First-principles data

## uncovered In$_{0.5}$Ga$_{0.5}$As (110) crystal face, etch step *AsH + HF(g) → F (on 1 Ga) + *AsH-H (HF splitting its H-F bond; once the site has reacted with 1 HF), supercell cross-section 1.46 nm²
r²SCAN+rVV10 results
remark: its k-points omit Γ, so the gap may be too wide; the alloy is an ordered stand-in
highest occupied orbital energy of the initial slab on the absolute vacuum scale: -5.59 eV
position of the slab's lowest empty level prior to reaction, with the vacuum level set to zero: -3.93 eV

## RuCl2(CO)3 adsorbed on Ru(0001) precovered with 13.2 Al per nm², 1.59 nm² cell
optB88-vdW//rev-vdW-DF2 results
remark: the same calculation in rev-vdW-DF2 missed its lab check on clean surfaces; an adsorbed state may be short-lived; it may split as it lands; the search may have missed a lower arrangement of the layer; the clean surface's cell may differ in width
change in adsorbate binding energy from the clean surface (positive = weakened, negative = strengthened): 0.84 eV

## hexagonal SiC (silicon carbide) (P6$_{3}$mc), Fe_Si at the Si core of the basal-plane 90° Shockley partial dislocation, 4H polytype, Burgers vector 1/3⟨1-100⟩, line along ⟨11-20⟩, glide plane (0001), core structure: glide set, with the double-period reconstruction, one defect per 12.3 Å of line
HSE06 on r²SCAN geometries results
remark: the same calculation in r2SCAN missed its lab check in Si
defect–dislocation binding energy at midgap E$_{F}$, q = 0 at the core and q = -1 in the bulk, positive for attraction: 1.37 eV
defect–dislocation binding energy for q = +1, positive for attraction: 2.48 eV
defect–dislocation binding energy for q = 0, positive for attraction: 2.06 eV
defect–dislocation binding energy for q = -1, positive for attraction: 0.99 eV
defect–dislocation binding energy for q = -2, positive for attraction: 1.20 eV

## a-Al$_{2}$O$_{3}$ on a-SiO$_{2}$, Al atom (bonded to 1 H at 1.63 Å and 3 O at 1.71 to 1.74 Å; bonded to the added H; 2.3 Å into the amorphous Al2O3 from the interface) at an O vacancy with added 2 H (charge 0; 2.2 Å into the amorphous Al2O3 from the interface) in a stack
PBEsol ΔSCF on HSE06 geometries results
remark: atoms' shifts narrowly missed their lab check; one small model of the interface; the frozen core made Al's shifts 12% off in test molecules
E$_{B}$ − ⟨E$_{B}$⟩ for Al 2p (average taken inside the amorphous Al$_{2}$O$_{3}$ without the defect): -0.55 eV
Al 2p initial-state shift with respect to the average binding energy in the interior of the amorphous Al$_{2}$O$_{3}$ without the defect: -0.47 eV
final-state contribution to the Al 2p core-level shift relative to the mean line inside defect-free amorphous Al$_{2}$O$_{3}$: -0.08 eV

## a Si dangling bond (backed by three Si) near the interface of Al2O3 on Si(001), 0.9 Å into the Si from interface 1, the upper (001) face of Si against Al2O3, total charge 0, reaction: Si-H + NH3 → Si-NH2 + H2
r²SCAN+rVV10 results
remark: one path at one site in one model; an end point may not be fully relaxed; more than one step, with one saddle converged; the path dips below its start; not checked against measurements
forward energy barrier: 0.93 eV

## the reaction Ni(iPr-dad)2* → Ni(iPr-dad)* + iPr-dad* on Ni/Si-terminated NiSi(010) (axes b < a < c), iPr-dad: 1,4-diisopropyl-1,4-diazabutadiene
harmonic transition-state theory on optB88-vdW//rev-vdW-DF2 results
remark: the same calculation in rev-vdW-DF2 missed its lab check on barriers; the surface itself rearranges; the barrier may be far too high, as the path may not begin at the reactant's lowest pose; the saddle is mainly another motion than the bond's breaking
base-10 logarithm of the forward reaction rate constant in s⁻¹ at 200 °C: 6.0
base-10 logarithm of the forward reaction rate constant in s⁻¹ at 300 °C: 7.3
base-10 logarithm of the forward reaction rate constant in s⁻¹ at 400 °C: 8.3
log10 of the reverse rate coefficient in s⁻¹ per surface site at 300 °C, for unit coverages of the reacting species: -15.0
base-10 logarithm of the reactive sticking coefficient at 300 °C: 0.0

## Mg_5 on clean tetragonal W$_{2}$N(001) (β-Mo$_{2}$N structure), most stable cluster geometry obtained, surface reaction not included
RPBE results
remark: the same calculation in r2SCAN+rVV10 missed its lab check; a larger cell may hold a lower, longer shape; the surface is metastable, as it has a lower form
energy gain per atom on clustering of isolated adatoms (positive if clustering is favourable): 0.31 eV
detachment energy of one atom to an isolated adatom: 0.30 eV
excess energy per atom relative to the bulk metal: -0.40 eV
cohesive energy per atom of the adsorbed cluster, including its bonding to the surface, vs. free atoms (positive = bound): 1.74 eV
fragmentation energy into adsorbed clusters of 3 and 2 atoms: 0.63 eV

## gas-phase dissociative electron attachment e⁻ + Cr(CO)5(SMe2) → Cr(CO)5⁻ + Me2S
B2GP-PLYP-D3(BJ)//ωB97X-D3(BJ) results
remark: not checked against measurements; spin-contaminated
reaction threshold energy from thermochemistry at 0 K: -0.03 eV

## cubic RuAl (ruthenium aluminide) (Pm-3m), zirconium atom occupying an aluminum lattice site
PBEsol on r²SCAN geometries results
remark: not checked against measurements
Zr impurity formation energy, referenced to bulk Zr and bulk Al: -0.02 eV

## amorphous indium gallium zinc oxide with an atomic ratio of In:Ga:Zn = 2:3:1, nearest metal to an H on metal at an O vacancy holding one H (charge -1; with two electrons trapped on metals)
HSE06 ΔSCF on r²SCAN geometries results
remark: not checked against measurements; a learned potential made the glass; most sites are probably less stable than at charge +1
In 3d XPS BE shift variability between sites where the probed atom is In (1 SD, n = 5): 0.31 eV

## MnCl$_{2}$(10-14), reaction MnH2* → Mn vacancy + MnH2(g) at a top Mn atom (originally bonded to 5 Cl), 1.58 nm^2 surface supercell
RPBE//r²SCAN+rVV10 results
remark: not checked against measurements; a state may be metastable
energy to desorb the etch product: 1.54 eV

## a Ga vacancy near the interface of Al2SiO5 on GaN(0001), 1.5 Å into the GaN from interface 2, the N face, (000-1), of GaN against Al2SiO5, at a site bonded to 4 N, Fermi level at the VBM of GaN, against α-Ga
HSE results
remark: one site in one model; the defect moves or rebonds away from this site; a hybrid's energy for a metal is a doubtful reference; not checked against measurements
ΔE$_{f}$, charge state +2: 3.00 eV
ΔE$_{f}$, charge state +1: 4.85 eV

## amorphous In-Zn oxide (In:Zn = 1:5), O atom (neighbours Zn at 1.96 Å (which has 5 O), Zn at 1.99 Å (4 O), Zn at 2.01 Å (4 O), In at 2.08 Å (4 O); 2.57 Å from the defect) at an O vacancy holding one H (charge -1; as H on metal; the missing O was bonded to 2 In and 1 Zn; nearest metals In at 1.7 Å, Zn at 1.8 Å, In at 2.6 Å, Zn at 2.8 Å and In at 3.0 Å)
HSE06 ΔSCF on r²SCAN geometries results
remark: not checked against measurements; a learned potential made the glass; it may ionize in a larger cell; metals trap two of the electrons, and in HSE06 such forms are almost never as stable as charge +1; without the cell's charged background, about 0.2 eV higher per unit of positive charge
core-electron binding energy shift ΔCEBE of O 1s from the O mean in the defect-free film: -0.39 eV

## hydroxylated (0001) face of La$_{2}$O$_{3}$ in the hexagonal phase with an areal density of 10.0 OH per nm², band of the Hf-Cl stretch of Cl bonded to Hf (one mode per cell) at the reacting site after the step O-H* + O-HfCl3* → (O)2HfCl2* + HCl (earlier: HfCl4 binds at O-H and loses Cl as HCl), supercell cross-section 1.2 nm²
rev-vdW-DF2 results
remark: one of several forms of this termination; the product may have lower forms
average length of the bonds undergoing the stretching vibration: 2.427 Å

## S-substituted N dangling bond with two Si back-bonds near the Si$_{3}$N$_{4}$/polar GaN interfaces, 2.5 Å inside the a-Si$_{3}$N$_{4}$ layer, measured from interface 2 with the N-face (000-1) of GaN
HSE results
remark: one site in one model
total spin magnetic moment (q = -1): 1 μB
d$_{min}$ of the S atom (bond to Si, q = -1): 2.142 Å
q$_{IAO}$(S), charge state -1: -0.43 e
Hirshfeld spin moment of the Si atom carrying the most spin, charge state -1: 0.43 μB

## monolayer SnSe2 on a polar monolayer of α-In2Se3-type In2Te3, 2×2 on √3×√3 cells, rotated by 30°, the polar layer strained to fit, the polar layer's dipole away from SnSe2, which lies on its sixfold side
HSE06 on r²SCAN+rVV10 geometries results
remark: not checked against measurements
valence band maximum relative to the vacuum above (at 0.50 of the way from Γ to K in the supercell's folded zone): -6.127 eV
contribution of layer 1 from the bottom to the valence band maximum: 100 %
contribution of layer 2 from the bottom to the valence band maximum: 0.00 %
conduction band minimum at the supercell Γ point relative to the vacuum level above: -5.090 eV
fraction of the CBM state localized on layer 1 from the bottom: 1 %
fraction of the CBM state localized on layer 2 from the bottom: 99 %

## Nb (Im-3m), free-standing 0.7 nm thick (110) film, 3 atomic layers, with 6.4 H atoms/nm² adsorbed in an ordered layer on the top face
r²SCAN results
remark: not checked against measurements
hydrogen adsorption energy ΔE$_{ads}$ per adatom (referenced to ½ H$_{2}$, negative if favorable, without zero-point correction): -1.02 eV

## amorphous In-Ga-Zn oxide (In:Ga:Zn = 1:3:2), O atom (bonded to 1 Ga and 2 Zn; 3.84 Å from the defect) at interstitial H (charge +1; as a hydroxyl; nearest metals Zn at 2.4 Å, In at 2.5 Å, Zn at 2.6 Å, Ga at 2.8 Å and Zn at 3.5 Å)
r²SCAN results
remark: not checked against measurements; a learned potential made the glass; without the cell's charged background, about 0.2 eV higher per unit of positive charge; with the core hole its sign may differ
O 1s BE shift (initial state only) vs. mean O BE of the defect-free film: -0.24 eV
initial-state contribution to the O 1s binding energy shift, referenced to the same atom with no defect present: 0.04 eV

## pristine Mo(110), band of the C-H stretch of CH3 bonded to C (the lower in wavenumber of 2 such; one mode per cell) at the reacting site after the step ZnEt2 → ZnEt* + Et*, supercell cross-section 1.1 nm²
GGA-PBEsol results
remark: not checked against measurements; the product may have lower forms
IR band intensity per simulation cell (electric field along the surface normal): 2.0 km/mol

## amorphous SiO$_{2}$ surface with a coverage of 4.1 OH/nm², etch step (*O)3SiF + HCl(g) + NH3(g) → (*O)2SiClF + *OH + NH3(g) (HCl breaking the Si-O back bond, with NH3 as the proton's relay), Si site, starting coordination 1 F (1.58 Å) + 3 O (1.60, 1.61, 1.63 Å), rupture of the 1.63 Å bond, lateral cell area 1.45 nm²
rev-vdW-DF2//r²SCAN+rVV10 results
remark: r2SCAN+rVV10 missed its lab check on barriers; a higher saddle may lie on the way; one patch of a glass that a learned potential made; one site of one small amorphous model; the reference surface relaxed to a lower form; the saddle covers only a later part of the step; the saddle covers only part of the step; the surface is metastable, as it has a lower form
E$_{a}$,rev (from adsorbed products): 1.40 eV

## O3 adsorbed on bare anatase TiO2(001), coverage 0.78 per nm², intact
r²SCAN+rVV10 results
remark: the real surface's reconstruction is left out; the surface is metastable, as it has a lower form; at best metastable, as a reacted form is lower in r2SCAN+rVV10; a bond of the surface opens
net charge of the adsorbed species by Bader partitioning: -0.59 e
ΔE$_{vac}$ on adsorption: 0.55 eV

## amorphous Ga-Zn oxide (Ga:Zn = 1:5), O atom (bonded to 1 Ga and 3 Zn; 3.28 Å from the defect) at interstitial H (charge -1; as a hydroxyl; nearest metals Zn at 2.4 Å, Zn at 2.5 Å, Zn at 2.6 Å, Zn at 2.6 Å and Zn at 2.8 Å)
r²SCAN results
remark: such values missed their lab check; a learned potential made the glass; it may ionize in a larger cell; metals trap two of the electrons, and in HSE06 such forms are almost never as stable as charge +1; includes a lasting rearrangement of the glass
NQCC C_Q for ¹⁷O: -2.82 MHz
electric field gradient asymmetry parameter: 0.49

## H$_{3}$PO$_{4}$-aided aqueous reaction of water with the SiCN model cluster SiF$_{3}$-N(CH$_{3}$)SiH$_{3}$ that breaks the Si–N bond, 1 M etchant, 3 more waters treated explicitly, associative channel
PBE0-D3(BJ)/SMD//B3LYP-D4 results
remark: this method missed its lab check; the change with temperature is unreliable; ωB97M-V's Si-N barriers are far below those from measured etch rates
log10 of the Eyring rate constant per bond (s⁻¹) at 80 °C and 1 M etchant: 5.7
log10 of the Eyring rate constant per bond (s⁻¹) at 160 °C and 1 M etchant: 5.4

## a-In-Ga-O (cation ratio In:Ga = 1:1), In atom (with a share of the trapped electrons; neighbours O at 2.09, 2.11, 2.40 and 2.40 Å; nearest metal In at 2.80 Å; 2.63 Å from the defect) at interstitial H (charge -1; as a hydroxyl; nearest metals In at 2.5 Å, In at 2.5 Å, In at 2.6 Å, In at 2.8 Å and Ga at 3.0 Å)
HSE06 on r²SCAN geometries results
remark: such values missed their lab check, which had only other elements; a learned potential made the glass; metals trap two of the electrons, and in HSE06 such forms are almost never as stable as charge +1; includes a lasting rearrangement of the glass
¹¹⁵In quadrupolar coupling constant C_Q: 375 MHz
electric field gradient asymmetry parameter: 0.81

## O out-diffusion at Sc-terminated ScSi(010), axes c < a < b, 1.7 O atoms/nm², from its most stable site 2.15 to 4.3 Å deep to that up to 2.15 Å deep
BEEF-vdW + harmonic transition-state theory on rescaled rev-vdW-DF2 geometries and vibrations results
remark: not checked against measurements; run without spin, though it may be magnetic
log₁₀ rate constant (s⁻¹) at 200 °C: 1.3
log₁₀ rate constant (s⁻¹) at 300 °C: 3.3
log₁₀ rate constant (s⁻¹) at 400 °C: 4.8

## gaseous W(NH2NH)(CH3)5
ωB97X-D3(BJ) results
electric dipole magnitude: 4.27 D

## the gas-phase insertion MoOCl3 + SiF2 → MoO(SiClF2)Cl2
transition-state theory with Eckart tunneling on ωB97M-V//ωB97X-D3(BJ) results
remark: this method missed its lab check on rates; in ωB97M-V at 300 °C it's limited by collisions, so only an upper bound; overstated, as the saddle lies below the reactants; may be far slower at low pressure
log10 k at 100 °C (high-pressure limit, k in cm³ molecule⁻¹ s⁻¹): -9.5
log10 k at 200 °C (high-pressure limit, k in cm³ molecule⁻¹ s⁻¹): -9.5
log10 k at 300 °C (high-pressure limit, k in cm³ molecule⁻¹ s⁻¹): -9.4
log10 k at 400 °C (high-pressure limit, k in cm³ molecule⁻¹ s⁻¹): -9.4

## ZrF$_{3}$ adsorbed on Si-terminated ZrSi$_{2}$(021) (axes c < a < b)
RPBE//rev-vdW-DF2 results
remark: the same calculation in rev-vdW-DF2 missed its lab check
adsorption energy, with more negative values meaning stronger binding: -2.04 eV
energy of formation from Zr(s), HF(g) and H$_{2}$(g): -5.51 eV

## bare (100)-oriented MgO surface, ordered monolayer of the sulfonic acid C4H10O3S (R-SO3H → RSO3* + H*, R = butyl, H* on a surface anion), 3.25 molecules/nm², 2 per cell
r²SCAN+rVV10 on rev-vdW-DF2 geometries results
remark: not checked against measurements
grafting energy per molecule from the vapour onto the ungrafted surface (favourable when negative): -2.56 eV

## heavily doped GaSb (F-43m) with 3.12% substitution of Ga by Zn ([Zn] = 5.5×10²⁰ cm⁻³), regular array of uncharged dopant atoms, r2SCAN+rVV10-optimized cell of the undoped host, spin-orbit effects omitted
LAK on r²SCAN geometries results
remark: not checked against measurements
E$_{c}$(L) − E$_{CBM}$ in the undoped host: 0.126 eV
dopant-induced change in the L-valley offset from the conduction band edge: -0.013 eV
E$_{c}$(0.81 ΓX) − E$_{CBM}$ in the undoped host: 0.455 eV
dopant-induced change in the offset from the band edge of the conduction valley at 0.81 of the Γ–X line: -0.015 eV

## zinc-blende gallium(III) arsenide (F-43m), defect pair of a zinc atom occupying a gallium lattice site and an arsenic vacancy, charge +1, spin 1/2, about Cs symmetry, nucleus: As with 4 Ga at 2.45 to 2.47 Å, 2.45 Å from the atom with the most spin
r²SCAN on HSE06 geometries results
remark: this charge is never the stable one
⁷⁵As nuclear quadrupole coupling constant: 21.2 MHz
atomic spin population (Voronoi partitioning): 0.045 electrons

## monoclinic (P21/c) Hf0.5Zr0.5O2 with Zn on 6.25% of the cation sites and W on 6.25% of the cation sites, stress-free, one quasi-random Hf14Zr14Zn2W2O64 cell
LDA results
mean static relative permittivity at constant strain: 19.9
lowest principal clamped static permittivity ε^S: 16.4
intermediate principal static dielectric constant at constant strain: 20.8
highest principal static relative permittivity at constant strain: 22.3